Q: What does r2SCAN meta-GGA give for Ba3SrAu2O [C2/m] (under uniaxial strain of -1% in the [010] direction)?
A: The cell parameter a is 7.320 angstrom, the unit cell dimension b is 16.73 angstrom, the c is 4.995 angstrom, the crystal density is 6.752 g/cm3, the mean nearest-neighbour distance is 2.865 angstrom and the shortest Sr–neighbor distance in the first coordination shell is 2.498 angstrom.

Task: estimate the HSE06 hybrid DFT result for Sc2PdSi2 [C2/m] (under uniaxial strain of -1.2% in the [001] direction).
Answer: energy difference ΔE with respect to the unstrained lattice 1.260 meV per atom and uniaxial normal stress (compression negative) -2.039 GPa

Q: What does PBEsol+D3(BJ) give for BaSiN2 [I-42d]?
A: The lowest optical-branch frequency at the BZ center (negative for an imaginary mode) is 87.74 cm⁻¹.

Task: estimate the HSE06 hybrid DFT result for TiZr8 [P6/mmm].
Answer: calculated Eg 0.0 eV

Q: What does PET-OMat-S (machine-learned potential) give for LaPt2Ni [P4/mmm]?
A: The lowest optical-branch frequency at the BZ center (negative for an imaginary mode) is 62.46 cm⁻¹.

Q: What does N12 give for Al5P2AsSb2 [R3m] (R3m-type order, 21% pairs of dissimilar atoms)?
A: The electron band mass is 0.39 m0.

Task: estimate the PET-OMat-S (machine-learned potential) result for RhGe4 [P3_121].
Answer: V/N 18 Å^3/atom

Q: What does optPBE-vdW give for CoIr2Si4 [C2/m]?
A: The density of states within about 0.2 eV of the Fermi energy is 0.330 states/eV per atom, the spin polarization ratio near the Fermi energy is 4.79 % and the largest local magnetic moment (spin contribution) is 0.360 Bohr magnetons.

Q: What does HSE06 hybrid DFT give for Mg3TeSe2 [Immm]?
A: The calculated Eg is 1.5 eV.

Task: estimate the SevenNet-l3i5 (machine-learned potential) result for RbMg4Bi3 [P4/mmm].
Answer: c44 3.35 GPa, polycrystalline Poisson's ratio ν (Hill average) 0.360, longitudinal acoustic velocity (polycrystalline average) 2.225 km s⁻¹, polycrystalline transverse sound velocity 1.040 km s⁻¹ and Debye temperature ΘD from the average sound velocity 108.0 K

Q: What does r2SCAN meta-GGA give for Ni2AgCu2Al5 [C2/m] (-2.4% biaxial strain parallel to (010)) (remark: doubtful)?
A: The energy difference ΔE with respect to the unstrained lattice is 14.03 meV per atom.

Q: What does DFT (PBEsol) give for Pd2AgCu2In [P3m1]?
A: The crystal density is 10.47 g/cm3, the mean nearest-neighbour distance is 2.633 angstrom, the cell parameter a is 4.345 angstrom, the c is 5.457 angstrom and the mean first-shell distance at the Pd site is 2.797 angstrom.